r²SCAN+rVV10 gives the (0001) surface of Bi3InTe6 [R3m] a surface energy per unit area of 0.16 J m-2. DFT (r2SCAN) predicts that the (11-26) surface of La2Co5Ga2 [R-3m] has a surface energy per unit area of 1.28 J m-2. r²SCAN+rVV10 gives the (100) surface of InGaN2 [Pmc21] a surface energy per unit area of 1.83 J m-2. DFT (r2SCAN) gives the (0001) surface of Ti4Ag2SiC2 [P63/mmc] a surface energy per unit area of 0.84 J m-2.